Computed values

(110) SiO2 surface (space group I-4), 12.5 Å thick; HSE06@PBE; E_vac − E_VBM: 9.5 eV; vs measured: SiO2 (amorphous): ionisation energy 9.4 eV